Calculated properties

compound & case & theory & remark & X-ray absorption cross-section σ at O K-edge peak 1 of 3 [Mb] & absolute height of the 2nd of 3 peaks in the oxygen K-edge absorption spectrum [Mb] & absolute height of the 3rd of 3 oxygen K-edge absorption peaks [Mb] \\
\hline
a-InGaZnO4 (cooling rate 270 K/ps) & O atom (of a hydroxyl; neighbours Ga at 2.06 Å (which has 5 O), Zn at 2.14 Å (5 O), In at 2.17 Å (6 O); H at 0.964 Å; 0.96 Å from the defect) at interstitial H (charge +1; as a hydroxyl; nearest metals Ga at 2.3 Å, In at 2.5 Å, Ga at 2.5 Å, Zn at 2.6 Å and Ga at 2.7 Å), smeared by 1 eV, energy axis anchored to the peak position measured for ZnO & r²SCAN with half a core hole & not checked against measurements; a learned potential made the glass & 1.39 & 0.95 & 0.74 \\